Computed values

CuInS2 in R3m was studied in DFT-r2SCAN, where its lowest optical phonon at the zone centre (negative if imaginary) equals 44.55 cm⁻¹.